* gas-phase reaction AuMe(py) → AuMe + pyridine, py: pyridine: a collision-limit estimate on PBE0-D3(BJ) (remark: not checked against measurements) log10 of an upper bound on the high-pressure rate constant in s⁻¹ at 200 °C 2.9, log10 of an upper bound on the high-pressure rate constant in s⁻¹ at 300 °C 5.5, log10 of an upper bound on the high-pressure rate constant in s⁻¹ at 400 °C 7.2
* gas-phase reaction Hf(NMe2)3(OiPr) → Hf(NMe2)3 + OiPr: a collision-limit estimate on ωB97M(2)//PBE0-D3(BJ) (remark: not checked against measurements) log10 of an upper bound on the high-pressure rate constant in s⁻¹ at 200 °C -38.2, log10 of an upper bound on the high-pressure rate constant in s⁻¹ at 300 °C -28.1, log10 of an upper bound on the high-pressure rate constant in s⁻¹ at 400 °C -21.1
* the gas-phase reaction TaCl2(OiPr)3 → TaCl2(OiPr)2 + OiPr: a collision-limit estimate on CCSD(T)//PBE0-D3(BJ) (remark: not checked against measurements) log10 of an upper bound on the high-pressure rate constant in s⁻¹ at 200 °C -28.7, log10 of an upper bound on the high-pressure rate constant in s⁻¹ at 300 °C -20.1, log10 of an upper bound on the high-pressure rate constant in s⁻¹ at 400 °C -14.0
* gas-phase reaction Fe(CO)4(py) → Fe(CO)4 + pyridine, py: pyridine: a collision-limit estimate on ωB97M(2)//PBE0-D3(BJ) (remark: not checked against measurements; far from the other functionals; a ground state's spin is unsure) log10 of an upper bound on the high-pressure rate constant in s⁻¹ at 200 °C -2.3, log10 of an upper bound on the high-pressure rate constant in s⁻¹ at 300 °C 1.6, log10 of an upper bound on the high-pressure rate constant in s⁻¹ at 400 °C 4.3
* gas-phase reaction Zn(triaz)2 → Zn(triaz) + triaz, triaz: 1,3-diisopropyltriazenido: a collision-limit estimate on ωB97M(2)//PBE0-D3(BJ) (remark: not checked against measurements) log10 of an upper bound on the high-pressure rate constant in s⁻¹ at 200 °C -19.5, log10 of an upper bound on the high-pressure rate constant in s⁻¹ at 300 °C -12.3, log10 of an upper bound on the high-pressure rate constant in s⁻¹ at 400 °C -7.2
* the gas-phase reaction Ti(NMe2)(OiPr)3 → Ti(NMe2)(OiPr)2 + OiPr: a collision-limit estimate on ωB97M-V//PBE0-D3(BJ) (remark: not checked against measurements; unsure, as CCSD(T) disagrees) log10 of an upper bound on the high-pressure rate constant in s⁻¹ at 200 °C -23.6, log10 of an upper bound on the high-pressure rate constant in s⁻¹ at 300 °C -15.8, log10 of an upper bound on the high-pressure rate constant in s⁻¹ at 400 °C -10.4
* gas-phase reaction TiCp(OEt)3 → TiCp(OEt)2 + OEt: a collision-limit estimate on ωB97M-V//PBE0-D3(BJ) (remark: not checked against measurements; unsure, as CCSD(T) disagrees) log10 of an upper bound on the high-pressure rate constant in s⁻¹ at 200 °C -15.6, log10 of an upper bound on the high-pressure rate constant in s⁻¹ at 300 °C -9.3, log10 of an upper bound on the high-pressure rate constant in s⁻¹ at 400 °C -4.8
* gas-phase reaction GaMe(NH2)2 → GaMe(NH2) + NH2: a collision-limit estimate on r2SCAN-D4//PBE0-D3(BJ) (remark: not checked against measurements; a structure keeps a stray imaginary mode) log10 of an upper bound on the high-pressure rate constant in s⁻¹ at 200 °C -21.6, log10 of an upper bound on the high-pressure rate constant in s⁻¹ at 300 °C -14.7, log10 of an upper bound on the high-pressure rate constant in s⁻¹ at 400 °C -9.9
* the gas-phase reaction Ti(CF3)(NMe2)3 → Ti(NMe2)3 + CF3: a collision-limit estimate on ωB97M-V//PBE0-D3(BJ) (remark: not checked against measurements) log10 of an upper bound on the high-pressure rate constant in s⁻¹ at 200 °C -13.7, log10 of an upper bound on the high-pressure rate constant in s⁻¹ at 300 °C -7.9, log10 of an upper bound on the high-pressure rate constant in s⁻¹ at 400 °C -3.9
* gas-phase reaction SiH2(NH2Me) → SiH2 + MeNH2: a collision-limit estimate on ωB97M-V//PBE0-D3(BJ) (remark: not checked against measurements) log10 of an upper bound on the high-pressure rate constant in s⁻¹ at 200 °C 3.3, log10 of an upper bound on the high-pressure rate constant in s⁻¹ at 300 °C 5.8, log10 of an upper bound on the high-pressure rate constant in s⁻¹ at 400 °C 7.5
* gas-phase reaction [Al(vinyl)Cl2]2 → 2 Al(vinyl)Cl2: a collision-limit estimate on r2SCAN-D4//PBE0-D3(BJ) (remark: not checked against measurements) log10 of an upper bound on the high-pressure rate constant in s⁻¹ at 200 °C 6.1, log10 of an upper bound on the high-pressure rate constant in s⁻¹ at 300 °C 8.4, log10 of an upper bound on the high-pressure rate constant in s⁻¹ at 400 °C 10.1
* gas-phase reaction SiMe3 → SiMe2 + Me: a collision-limit estimate on r2SCAN-D4//PBE0-D3(BJ) (remark: not checked against measurements) log10 of an upper bound on the high-pressure rate constant in s⁻¹ at 200 °C -12.3, log10 of an upper bound on the high-pressure rate constant in s⁻¹ at 300 °C -7.0, log10 of an upper bound on the high-pressure rate constant in s⁻¹ at 400 °C -3.3
* gas-phase reaction CuCp(SMe2) → CuCp + Me2S: a collision-limit estimate on PBE0-D3(BJ) (remark: not checked against measurements) log10 of an upper bound on the high-pressure rate constant in s⁻¹ at 200 °C -0.7, log10 of an upper bound on the high-pressure rate constant in s⁻¹ at 300 °C 2.4, log10 of an upper bound on the high-pressure rate constant in s⁻¹ at 400 °C 4.7
* gas-phase reaction RuH2(CO)4 → RuH(CO)4 + H: a collision-limit estimate on r2SCAN-D4//PBE0-D3(BJ) (remark: not checked against measurements) log10 of an upper bound on the high-pressure rate constant in s⁻¹ at 200 °C -15.2, log10 of an upper bound on the high-pressure rate constant in s⁻¹ at 300 °C -9.6, log10 of an upper bound on the high-pressure rate constant in s⁻¹ at 400 °C -5.6
* gas-phase reaction Bi(SiH3)3 → Bi(SiH3)2 + SiH3: a collision-limit estimate on ωB97M(2)//PBE0-D3(BJ) (remark: not checked against measurements) log10 of an upper bound on the high-pressure rate constant in s⁻¹ at 200 °C -6.7, log10 of an upper bound on the high-pressure rate constant in s⁻¹ at 300 °C -2.3, log10 of an upper bound on the high-pressure rate constant in s⁻¹ at 400 °C 0.7
* gas-phase reaction GeMeF3 → GeMeF2 + F: a collision-limit estimate on ωB97M(2)//PBE0-D3(BJ) (remark: not checked against measurements) log10 of an upper bound on the high-pressure rate constant in s⁻¹ at 200 °C -41.7, log10 of an upper bound on the high-pressure rate constant in s⁻¹ at 300 °C -31.3, log10 of an upper bound on the high-pressure rate constant in s⁻¹ at 400 °C -24.0
* the gas-phase reaction BiCl2 → BiCl + Cl: a collision-limit estimate on ωB97M-V//PBE0-D3(BJ) (remark: not checked against measurements; spin-orbit coupling is treated only roughly) log10 of an upper bound on the high-pressure rate constant in s⁻¹ at 200 °C -13.5, log10 of an upper bound on the high-pressure rate constant in s⁻¹ at 300 °C -8.5, log10 of an upper bound on the high-pressure rate constant in s⁻¹ at 400 °C -5.0
* gas-phase reaction Rh(acac)(chd) → Rh(chd) + acac, acac: acetylacetonato, chd: 1,3-cyclohexadiene: a collision-limit estimate on CCSD(T)//PBE0-D3(BJ) (remark: not checked against measurements; a structure keeps a stray imaginary mode) log10 of an upper bound on the high-pressure rate constant in s⁻¹ at 200 °C -29.1, log10 of an upper bound on the high-pressure rate constant in s⁻¹ at 300 °C -20.2, log10 of an upper bound on the high-pressure rate constant in s⁻¹ at 400 °C -14.0
* gas-phase reaction BMe(OMe)2 → B(OMe)2 + Me: a collision-limit estimate on CCSD(T)//PBE0-D3(BJ) (remark: not checked against measurements) log10 of an upper bound on the high-pressure rate constant in s⁻¹ at 200 °C -30.1, log10 of an upper bound on the high-pressure rate constant in s⁻¹ at 300 °C -21.6, log10 of an upper bound on the high-pressure rate constant in s⁻¹ at 400 °C -15.7
* gas-phase reaction [Ti(OH)4]2 → 2 Ti(OH)4: a collision-limit estimate on ωB97M-V//PBE0-D3(BJ) (remark: not checked against measurements) log10 of an upper bound on the high-pressure rate constant in s⁻¹ at 200 °C 10.3, log10 of an upper bound on the high-pressure rate constant in s⁻¹ at 300 °C 12.0, log10 of an upper bound on the high-pressure rate constant in s⁻¹ at 400 °C 13.1
* gas-phase reaction SiI(NMe2)3 → Si(NMe2)3 + I: a collision-limit estimate on ωB97M-V//PBE0-D3(BJ) (remark: not checked against measurements) log10 of an upper bound on the high-pressure rate constant in s⁻¹ at 200 °C -20.5, log10 of an upper bound on the high-pressure rate constant in s⁻¹ at 300 °C -13.9, log10 of an upper bound on the high-pressure rate constant in s⁻¹ at 400 °C -9.3
* gas-phase reaction TaCl(NH2)4 → Ta(NH2)4 + Cl: a collision-limit estimate on r2SCAN-D4//PBE0-D3(BJ) (remark: not checked against measurements) log10 of an upper bound on the high-pressure rate constant in s⁻¹ at 200 °C -31.8, log10 of an upper bound on the high-pressure rate constant in s⁻¹ at 300 °C -23.3, log10 of an upper bound on the high-pressure rate constant in s⁻¹ at 400 °C -17.3
* gas-phase reaction Zr(NMe2)3(NEt2) → Zr(NMe2)2(NEt2) + NMe2: a collision-limit estimate on ωB97M-V//PBE0-D3(BJ) (remark: not checked against measurements) log10 of an upper bound on the high-pressure rate constant in s⁻¹ at 200 °C -21.2, log10 of an upper bound on the high-pressure rate constant in s⁻¹ at 300 °C -14.0, log10 of an upper bound on the high-pressure rate constant in s⁻¹ at 400 °C -9.0
* gas-phase reaction TiCl3(iPr-amd) → TiCl3 + iPr-amd, iPr-amd: N,N'-diisopropylacetamidinato: a collision-limit estimate on PBE0-D3(BJ) (remark: not checked against measurements) log10 of an upper bound on the high-pressure rate constant in s⁻¹ at 200 °C -16.8, log10 of an upper bound on the high-pressure rate constant in s⁻¹ at 300 °C -10.3, log10 of an upper bound on the high-pressure rate constant in s⁻¹ at 400 °C -5.8
* gas-phase reaction Mg(CF3)Cl → MgCl + CF3: a collision-limit estimate on PBE0-D3(BJ) (remark: not checked against measurements) log10 of an upper bound on the high-pressure rate constant in s⁻¹ at 200 °C -9.4, log10 of an upper bound on the high-pressure rate constant in s⁻¹ at 300 °C -4.6, log10 of an upper bound on the high-pressure rate constant in s⁻¹ at 400 °C -1.3
* gas-phase reaction Ni(CO)4 → Ni(CO)3 + CO: a collision-limit estimate on CCSD(T)//PBE0-D3(BJ) (remark: not checked against measurements; the program warned about an electronic state) log10 of an upper bound on the high-pressure rate constant in s⁻¹ at 200 °C 4.6, log10 of an upper bound on the high-pressure rate constant in s⁻¹ at 300 °C 7.0, log10 of an upper bound on the high-pressure rate constant in s⁻¹ at 400 °C 8.6
* gas-phase reaction AlCl2(NC4H8) → AlCl2 + NC4H8, NC4H8: pyrrolidino: a collision-limit estimate on ωB97M-V//PBE0-D3(BJ) (remark: not checked against measurements) log10 of an upper bound on the high-pressure rate constant in s⁻¹ at 200 °C -23.3, log10 of an upper bound on the high-pressure rate constant in s⁻¹ at 300 °C -15.8, log10 of an upper bound on the high-pressure rate constant in s⁻¹ at 400 °C -10.5
* gas-phase reaction Ni(MeCp)(allyl) → Ni(allyl) + MeCp: a collision-limit estimate on CCSD(T)//PBE0-D3(BJ) (remark: not checked against measurements; a large T1 diagnostic) log10 of an upper bound on the high-pressure rate constant in s⁻¹ at 200 °C -28.1, log10 of an upper bound on the high-pressure rate constant in s⁻¹ at 300 °C -19.7, log10 of an upper bound on the high-pressure rate constant in s⁻¹ at 400 °C -13.7
* gas-phase reaction InMe2(iPr) → InMe2 + iPr: a collision-limit estimate on CCSD(T)//PBE0-D3(BJ) (remark: not checked against measurements) log10 of an upper bound on the high-pressure rate constant in s⁻¹ at 200 °C -6.4, log10 of an upper bound on the high-pressure rate constant in s⁻¹ at 300 °C -2.0, log10 of an upper bound on the high-pressure rate constant in s⁻¹ at 400 °C 1.1
* gas-phase reaction SiCl3(OSiMe3) → SiCl3 + OSiMe3: a collision-limit estimate on ωB97M(2)//PBE0-D3(BJ) (remark: not checked against measurements) log10 of an upper bound on the high-pressure rate constant in s⁻¹ at 200 °C -44.1, log10 of an upper bound on the high-pressure rate constant in s⁻¹ at 300 °C -32.9, log10 of an upper bound on the high-pressure rate constant in s⁻¹ at 400 °C -25.1
* gas-phase reaction TiCl(NMe2)3 → Ti(NMe2)3 + Cl: a collision-limit estimate on ωB97M(2)//PBE0-D3(BJ) (remark: not checked against measurements) log10 of an upper bound on the high-pressure rate constant in s⁻¹ at 200 °C -36.8, log10 of an upper bound on the high-pressure rate constant in s⁻¹ at 300 °C -27.4, log10 of an upper bound on the high-pressure rate constant in s⁻¹ at 400 °C -20.8
* gas-phase reaction ZnH(SiH3) → Zn(SiH3) + H: a collision-limit estimate on ωB97M-V//PBE0-D3(BJ) (remark: not checked against measurements) log10 of an upper bound on the high-pressure rate constant in s⁻¹ at 200 °C -18.6, log10 of an upper bound on the high-pressure rate constant in s⁻¹ at 300 °C -12.4, log10 of an upper bound on the high-pressure rate constant in s⁻¹ at 400 °C -8.1